DFT results

Task: estimate the r²SCAN shifted to the HSE06 gap+SOC result for CsNaPtBi2 (Cmcm).
Answer: refractive index at 589 nm (along a) 2.94, refractive index at 589 nm (along b) 3.43 and refractive index at 589 nm (along c) 3.13

Task: estimate the r²SCAN+rVV10 shifted to the HSE06 gap result for Rb$_3$ICl$_2$ (P-3m1, trigonal).
Answer: refractive index at 589 nm (across c) 1.64 and refractive index at 589 nm (along c) 1.65

Task: estimate the r²SCAN+rVV10 shifted to the HSE06 gap result for PdSe4S2Br2 (P-1).
Answer: refractive index at 589 nm (at 16° from a) 2.50, refractive index at 589 nm (at 37° from c) 3.14 and refractive index at 589 nm (at 57° from c) 3.51

Task: estimate the r²SCAN+rVV10 shifted to the HSE06 gap result for Cd$_4$TeSe$_3$ (Pmm2, orthorhombic).
Answer: refractive index at 589 nm (along a) 2.73, refractive index at 589 nm (along b) 2.76 and refractive index at 589 nm (along c) 2.76

Task: estimate the r²SCAN shifted to the HSE06 gap result for Li2ScSbSe4 (P2/m).
Answer: refractive index at 589 nm (nearly perpendicular to the bc plane) 3.26, refractive index at 589 nm (along b) 3.87 and refractive index at 589 nm (at 5° from c) 4.28

Task: estimate the r²SCAN+U shifted to the HSE06 gap result for gadolinium chromite (GdCrO$_3$) (Pnma, orthorhombic).
Answer: refractive index at 589 nm (along a) 2.21, refractive index at 589 nm (along b) 2.18 and refractive index at 589 nm (along c) 2.20

Task: estimate the r²SCAN shifted to the HSE06 gap result for Sr$_2$NiN$_2$ (I4/mmm, tetragonal).
Answer: refractive index at 589 nm (across c) 2.42 and refractive index at 589 nm (along c) 3.00

Q: What does r²SCAN+rVV10 shifted to the HSE06 gap give for Mn$_3$PtS$_8$ (R-3m, rhombohedral)?
A: The refractive index at 589 nm (across c) is 3.97 and the refractive index at 589 nm (along c) is 3.33.